Calculated properties

compound	method	remark	hole barrier from the lower sheet into the upper [eV]
2D heterostructure MoTe2/PtSeS	r2SCAN+rVV10 with HSE06 band edges	this method failed a lab check: barrier for holes	-1.44
2D heterostructure PdSe2/MoSSe	r2SCAN+rVV10 with HSE06 band edges	this method failed a lab check: barrier for holes	0.363
2D heterostructure PtSTe/WS2	r2SCAN+rVV10 with HSE06 band edges	this method failed a lab check: barrier for holes	-0.805
Mo0.5W0.5S2 on WSeS	r2SCAN+rVV10 with HSE06 band edges	this method failed a lab check: barrier for holes	0.143